Formula; Symmetry; System; Theory; Remark; Result
triclinic CuFNbO3; P-1, #2; temperature: 300, mass of: Nb, mass: 184.0; Boltzmann equation in the hybrid HSE06, with Nb's mass set to 184; without scattering by spins; "mean lattice thermal conductivity at 300 K by the Boltzmann equation in HSE06, with one element's mass changed 5.04 W/(m K); lattice thermal conductivity in its best direction at 300 K by the Boltzmann equation in HSE06, with one element's mass changed 6.44 W/(m K); lattice thermal conductivity in its worst direction at 300 K by the Boltzmann equation in HSE06, with one element's mass changed 2.25 W/(m K); ratio of the best direction's lattice thermal conductivity to the worst's at 300 K by the Boltzmann equation in HSE06, with one element's mass changed 2.86; mean lattice thermal conductivity with one isotope of each element at 300 K by the Boltzmann equation in HSE06, with one element's mass changed 5.05 W/(m K); lattice thermal conductivity along a at 300 K by the Boltzmann equation in HSE06, with one element's mass changed 4.44 W/(m K)"
monoclinic yttrium molybdenum nitride YMoN3; C2/c, #15; temperature: 300, mass of: Mo, mass: 184.0; Boltzmann equation in the hybrid HSE06, with Mo's mass set to 184; -; "mean lattice thermal conductivity at 300 K by the Boltzmann equation in HSE06, with one element's mass changed 6.95 W/(m K); lattice thermal conductivity in its best direction at 300 K by the Boltzmann equation in HSE06, with one element's mass changed 9.68 W/(m K); lattice thermal conductivity in its worst direction at 300 K by the Boltzmann equation in HSE06, with one element's mass changed 5.02 W/(m K); ratio of the best direction's lattice thermal conductivity to the worst's at 300 K by the Boltzmann equation in HSE06, with one element's mass changed 1.93; mean lattice thermal conductivity with one isotope of each element at 300 K by the Boltzmann equation in HSE06, with one element's mass changed 7.05 W/(m K); mean width of the phonons, as a share of their frequency, at 300 K by the Boltzmann equation in HSE06, with one element's mass changed 1.75 %"
cubic STe3Zn4; P-43m, #215; temperature: 300, mass of: S, mass: 16.0; Boltzmann equation in the hybrid HSE06, with S's mass set to 16; -; "mean lattice thermal conductivity at 300 K by the Boltzmann equation in HSE06, with one element's mass changed 10.55 W/(m K); lattice thermal conductivity in its best direction at 300 K by the Boltzmann equation in HSE06, with one element's mass changed 10.55 W/(m K); lattice thermal conductivity in its worst direction at 300 K by the Boltzmann equation in HSE06, with one element's mass changed 10.55 W/(m K); ratio of the best direction's lattice thermal conductivity to the worst's at 300 K by the Boltzmann equation in HSE06, with one element's mass changed 1.00; mean lattice thermal conductivity with one isotope of each element at 300 K by the Boltzmann equation in HSE06, with one element's mass changed 11.01 W/(m K); mean width of the phonons, as a share of their frequency, at 300 K by the Boltzmann equation in HSE06, with one element's mass changed 1.07 %"
monoclinic Al4GeO8; C2/m, #12; temperature: 300, mass of: Ge, mass: 47.9; Boltzmann equation in the hybrid HSE06, with Ge's mass set to 47.9; -; "mean lattice thermal conductivity at 300 K by the Boltzmann equation in HSE06, with one element's mass changed 28.83 W/(m K); lattice thermal conductivity in its best direction at 300 K by the Boltzmann equation in HSE06, with one element's mass changed 44.12 W/(m K); lattice thermal conductivity in its worst direction at 300 K by the Boltzmann equation in HSE06, with one element's mass changed 17.53 W/(m K); ratio of the best direction's lattice thermal conductivity to the worst's at 300 K by the Boltzmann equation in HSE06, with one element's mass changed 2.52; mean lattice thermal conductivity with one isotope of each element at 300 K by the Boltzmann equation in HSE06, with one element's mass changed 29.11 W/(m K); mean width of the phonons, as a share of their frequency, at 300 K by the Boltzmann equation in HSE06, with one element's mass changed 0.82 %"
orthorhombic GaVO4 (gallium orthovanadate); Cmcm, #63; temperature: 300, mass of: Ga, mass: 52.0; Boltzmann equation in the hybrid HSE06, with Ga's mass set to 52; -; "mean lattice thermal conductivity at 300 K by the Boltzmann equation in HSE06, with one element's mass changed 12.02 W/(m K); lattice thermal conductivity in its best direction at 300 K by the Boltzmann equation in HSE06, with one element's mass changed 15.04 W/(m K); lattice thermal conductivity in its worst direction at 300 K by the Boltzmann equation in HSE06, with one element's mass changed 9.73 W/(m K); ratio of the best direction's lattice thermal conductivity to the worst's at 300 K by the Boltzmann equation in HSE06, with one element's mass changed 1.55; mean lattice thermal conductivity with one isotope of each element at 300 K by the Boltzmann equation in HSE06, with one element's mass changed 12.07 W/(m K); mean width of the phonons, as a share of their frequency, at 300 K by the Boltzmann equation in HSE06, with one element's mass changed 1.74 %"
tetragonal BeGe2Sb4Zn; I-42m, #121; temperature: 300, mass of: Sb, mass: 74.9; Boltzmann equation in the hybrid HSE06, with Sb's mass set to 74.9; "without scattering by electrons; metallic, and in good metals electrons carry most of the heat; the lattice part leaves out scattering by electrons, so may be too high"; "mean lattice thermal conductivity at 300 K by the Boltzmann equation in HSE06, with one element's mass changed 23.42 W/(m K); lattice thermal conductivity in its best direction at 300 K by the Boltzmann equation in HSE06, with one element's mass changed 24.40 W/(m K); lattice thermal conductivity in its worst direction at 300 K by the Boltzmann equation in HSE06, with one element's mass changed 21.46 W/(m K); ratio of the best direction's lattice thermal conductivity to the worst's at 300 K by the Boltzmann equation in HSE06, with one element's mass changed 1.14; mean lattice thermal conductivity with one isotope of each element at 300 K by the Boltzmann equation in HSE06, with one element's mass changed 24.64 W/(m K); lattice thermal conductivity along a at 300 K by the Boltzmann equation in HSE06, with one element's mass changed 24.40 W/(m K)"
OsAl3; P42/mnm; temperature: 300, mass of: Os, mass: 55.8; Boltzmann equation in the hybrid HSE06, with Os's mass set to 55.8; -; "mean lattice thermal conductivity at 300 K by the Boltzmann equation in HSE06, with one element's mass changed 11.40 W/(m K); lattice thermal conductivity in its best direction at 300 K by the Boltzmann equation in HSE06, with one element's mass changed 12.11 W/(m K); lattice thermal conductivity in its worst direction at 300 K by the Boltzmann equation in HSE06, with one element's mass changed 9.98 W/(m K); ratio of the best direction's lattice thermal conductivity to the worst's at 300 K by the Boltzmann equation in HSE06, with one element's mass changed 1.21; mean lattice thermal conductivity with one isotope of each element at 300 K by the Boltzmann equation in HSE06, with one element's mass changed 11.42 W/(m K); mean width of the phonons, as a share of their frequency, at 300 K by the Boltzmann equation in HSE06, with one element's mass changed 0.97 %"
Al4SnO8; C2/m; temperature: 300, mass of: Al, mass: 114.8; Boltzmann equation in the hybrid HSE06, with Al's mass set to 114.8; -; "mean lattice thermal conductivity at 300 K by the Boltzmann equation in HSE06, with one element's mass changed 16.46 W/(m K); lattice thermal conductivity in its best direction at 300 K by the Boltzmann equation in HSE06, with one element's mass changed 23.97 W/(m K); lattice thermal conductivity in its worst direction at 300 K by the Boltzmann equation in HSE06, with one element's mass changed 10.54 W/(m K); ratio of the best direction's lattice thermal conductivity to the worst's at 300 K by the Boltzmann equation in HSE06, with one element's mass changed 2.27; mean lattice thermal conductivity with one isotope of each element at 300 K by the Boltzmann equation in HSE06, with one element's mass changed 16.57 W/(m K); mean width of the phonons, as a share of their frequency, at 300 K by the Boltzmann equation in HSE06, with one element's mass changed 1.12 %"